Calculated properties

[r2SCAN meta-GGA] Cr4MnGa (C2/m, no. 12): field gradient Vzz (Mn) = 1.69 ×10²¹ V/m², field gradient's asymmetry (Mn) = 0.14, quadrupole coupling size (Mn) = 13.5 MHz, highest NQR line (Mn) = 4.03 MHz, field gradient Vzz (Ga) = -0.69 ×10²¹ V/m², field gradient's asymmetry (Ga) = 0.83
[r2SCAN meta-GGA] Na3TcO4 (P2/c): field gradient Vzz (Tc) = -7.01 ×10²¹ V/m², field gradient's asymmetry (Tc) = 0.08, quadrupole coupling size (Tc) = 21.9 MHz, highest NQR line (Tc) = 3.64 MHz